First-principles data

ωB97X-D3(BJ) gives gaseous TeHCl⁻ (doublet, anion of: chlorohydridotellurium) a Hirshfeld charge on the Te atom of -0.35 e, a Hirshfeld charge on the H atom of -0.03 e, a Hirshfeld charge on the Cl atom of -0.61 e, a Hirshfeld spin population on the Te atom of 0.73, a Hirshfeld spin population on the H atom of 0.01 and a Hirshfeld spin population on the Cl atom of 0.26. ωB97X-D3(BJ) predicts that gaseous TeI⁺ (triplet, cation of: tellurium monoiodide) has a Hirshfeld charge on the Te atom of 0.64 e, a Hirshfeld charge on the I atom of 0.36 e, a Hirshfeld spin population on the Te atom of 1.56 and a Hirshfeld spin population on the I atom of 0.44. ωB97X-D3(BJ) predicts that gaseous Te(iPr)Cl⁺ (doublet, cation of: chloro(isopropyl)tellurium) has a Hirshfeld charge on the Te atom of 0.72 e, a Hirshfeld charge on the isopropyl ligand of 0.22 e, a Hirshfeld charge on the Cl atom of 0.07 e, a Hirshfeld spin population on the Te atom of 0.81, a Hirshfeld spin population on the isopropyl ligand of 0.06 and a Hirshfeld spin population on the Cl atom of 0.13. ωB97X-D3(BJ) predicts that gaseous TeO2(OH)⁺ (singlet, rearranged, cation of: hydroxodioxotellurium) has a Hirshfeld charge on the Te atom of 1.12 e.